Simulation summary

orthorhombic thallium calcium chloride (space group Cmcm) was studied in DD-r²SCANH with spin-orbit coupling, where its calculated bandgap energy equals 6.0 eV. monoclinic Rh₃CoO₆ (010) (space group P2₁) (no spin) was studied in DFT-r2SCAN (remark: may be polar), where its E_surf equals 2.0 J/m2. orthorhombic chromium(III) oxychloride (space group Pmmn) was studied in r²SCAN+rVV10 (remark: the magnetic order is undecided), where its net magnetic moment μ equals 1.0 μB/atom. Within HSE06 with PBEsol spin-orbit shift, WSe₂ incorporating 20% MoSe₂ and 10^20.65 niobium atoms per cm³, grown at 1100 °C with anion share 0.75 under a hydrogen pressure of 10^−4 bar and subsequently heat-treated at 550 °C is found to have an acceptor energy level of 0.142 eV. Within DFT-PBEsol, orthorhombic Ru₂MoZrP₂ (space group Pmn2₁) is found to have a V/N of 14 A^3/atom. Within DFT-r2SCAN, rhombohedral Al₃IrHf₂ (11-23) (space group R-3m) is found to have an E_surf of 2.0 J/m2. orthorhombic TaTeF₂ (space group Immm) was studied in HSE06+D3, where its net magnetic moment μ equals 0.0 μB/atom. PtGaSi (space group R-3m) was studied in DFT-r2SCAN, where its density ρ equals 9.77 g/cm3, its energy relative to the most stable decomposition products equals -5 meV per atom, its crystal binding energy relative to isolated atoms equals 4.96 eV atom⁻¹ and its D(EF) equals 0.34 per eV per atom. Within r²SCAN+rVV10, monoclinic ThBiI₇ (space group C2/m) is found to have a density ρ of 5.51 g/cm3, an energy relative to the most stable decomposition products of 40 meV per atom and a crystal binding energy relative to isolated atoms of 3.08 eV atom⁻¹. Within DFT-r2SCAN, trigonal Au₂Pt₃ (space group P-3m1) (remark: the magnetic order is undecided) is found to have a net magnetic moment μ of 0.1 μB/atom. cubic Al₂CuNi (space group Fm-3m) was studied in DFT-PBE, where its net magnetic moment μ equals 0.0 μB/atom. Si: the Si(001) surface with 1 Hf, 1 N and 1 H added, and 1 Si removed, structure 00fe54 was studied in PBEsol, where its ΔE vs. initial structure equals -1.50 eV. monoclinic CuLu₈Na₇S₁₆ (space group Cm) was studied in DFT-r2SCAN, where its density ρ equals 5.17 g/cm3, its energy relative to the most stable decomposition products equals 16 meV per atom and its crystal binding energy relative to isolated atoms equals 4.94 eV atom⁻¹. Within DFT-r2SCAN, hexagonal Ru₃BaSi₂ (space group P6/mmm) is found to have a formation enthalpy of -0.4 eV atom⁻¹. tetragonal CoPrGe (001) (space group P4/nmm) (no spin) was studied in DFT-r2SCAN, where its WF equals 2.3 eV. The (001) surface of RhGeP (space group P21/c) was studied in RPBE, where its C adsorption energy (RPBE) equals 3.03 eV, its adsorption energy of CH₃ calculated with the RPBE functional equals 0.16 eV and its RPBE ΔΔE_ads (C − CH₃) equals 2.87 eV.